Formula, Space group, System, Theory, Computed bandgap energy [eV], experiment
Cd₂AlNS₂, "Cmc2₁, no. 36", -, LDA, 1.4, -
h-zirconium ruthenium phosphide, -, -0.5% equibiaxial strain in (112̄0), r2SCAN, 0.0, "unstrained ZrRuP (hexagonal ZrRuSi type (ordered Fe2P), P-62m): band gap 0 eV (a metal, no gap)"
Ta₂W₃, "R3̄m, no. 166", "-4.5% [0001] uniaxial strain, lateral dimensions fixed", r2SCAN, 0.0, -
MgBe4SSe4, R3m, +1% biaxial strain in the (10-10) plane, HSE06, 3.0, -